{"compound": "CoMnNiPd", "space_group": "Pmmm", "method": "SevenNet-l3i5 (machine-learned potential)", "ΔEf [eV/atom]": 0.0}